{"compound": "monoclinic Ga₂Ti₇O₆", "space_group": "C2/m, monoclinic", "method": "r2SCAN", "mean net atomic charge of Ga from Bader analysis [e]": -1.45, "mean net atomic charge of Ti from Bader analysis [e]": 1.57, "mean net atomic charge of O from Bader analysis [e]": -1.35}
{"compound": "tetragonal ScMg₄Au₅", "space_group": "P4/mmm, tetragonal", "method": "r2SCAN", "mean net atomic charge of Sc from Bader analysis [e]": 1.66, "mean net atomic charge of Mg from Bader analysis [e]": 1.62, "mean net atomic charge of Au from Bader analysis [e]": -1.62}
{"compound": "monoclinic CsAc(SO₄)₂", "space_group": "P2₁/m, monoclinic", "method": "r2SCAN", "mean net atomic charge of Cs from Bader analysis [e]": 0.92, "mean net atomic charge of Ac from Bader analysis [e]": 2.49, "mean net atomic charge of S from Bader analysis [e]": 4.09, "mean net atomic charge of O from Bader analysis [e]": -1.45}
{"compound": "rhombohedral Ca₃MgNi₁₄", "space_group": "R3m, rhombohedral", "method": "r2SCAN", "mean net atomic charge of Ca from Bader analysis [e]": 1.32, "mean net atomic charge of Mg from Bader analysis [e]": 1.56, "mean net atomic charge of Ni from Bader analysis [e]": -0.39}
{"compound": "Ca2MgAsN", "space_group": "P4/mmm", "method": "r2SCAN", "mean net atomic charge of Ca from Bader analysis [e]": 1.40, "mean net atomic charge of Mg from Bader analysis [e]": 1.60, "mean net atomic charge of As from Bader analysis [e]": -2.15, "mean net atomic charge of N from Bader analysis [e]": -2.25}
{"compound": "monoclinic C₁₄H₁₄ClNO₅", "space_group": "P2₁, monoclinic", "method": "r2SCAN+rVV10", "mean net atomic charge of C from Bader analysis [e]": 0.22, "mean net atomic charge of H from Bader analysis [e]": 0.10, "mean net atomic charge of O from Bader analysis [e]": -0.91, "mean net atomic charge of N from Bader analysis [e]": 0.42, "mean net atomic charge of Cl from Bader analysis [e]": -0.26}
{"compound": "C21H13BF2N2S", "space_group": "P-1", "method": "r2SCAN+rVV10", "mean net atomic charge of C from Bader analysis [e]": 0.05, "mean net atomic charge of H from Bader analysis [e]": 0.07, "mean net atomic charge of B from Bader analysis [e]": 2.43, "mean net atomic charge of N from Bader analysis [e]": -1.53, "mean net atomic charge of S from Bader analysis [e]": 0.26, "mean net atomic charge of F from Bader analysis [e]": -0.86}
{"compound": "hexagonal AgCuO₂", "space_group": "P6₃/mmc, hexagonal", "method": "r2SCAN+U", "mean net atomic charge of Ag from Bader analysis [e]": 0.56, "mean net atomic charge of Cu from Bader analysis [e]": 1.41, "mean net atomic charge of O from Bader analysis [e]": -0.99}
{"compound": "tetragonal AgAu₂Al₂", "space_group": "P4/mbm, tetragonal", "method": "r2SCAN", "mean net atomic charge of Ag from Bader analysis [e]": 0.01, "mean net atomic charge of Au from Bader analysis [e]": -1.88, "mean net atomic charge of Al from Bader analysis [e]": 1.87}
{"compound": "cubic sodium hexafluorotantalate", "space_group": "Fm3̄m, cubic", "method": "r2SCAN", "mean net atomic charge of Na from Bader analysis [e]": 0.92, "mean net atomic charge of Ta from Bader analysis [e]": 3.31, "mean net atomic charge of F from Bader analysis [e]": -0.70}
{"compound": "C12H36I4O6S6Zn", "space_group": "R-3", "method": "r2SCAN+rVV10", "mean net atomic charge of Zn from Bader analysis [e]": 1.45, "mean net atomic charge of H from Bader analysis [e]": 0.08, "mean net atomic charge of C from Bader analysis [e]": -0.22, "mean net atomic charge of O from Bader analysis [e]": -1.33, "mean net atomic charge of S from Bader analysis [e]": 1.27, "mean net atomic charge of I from Bader analysis [e]": -0.37}
{"compound": "YCo4Ga", "space_group": "P6/mmm", "method": "r2SCAN", "mean net atomic charge of Y from Bader analysis [e]": 1.68, "mean net atomic charge of Co from Bader analysis [e]": -0.36, "mean net atomic charge of Ga from Bader analysis [e]": -0.25}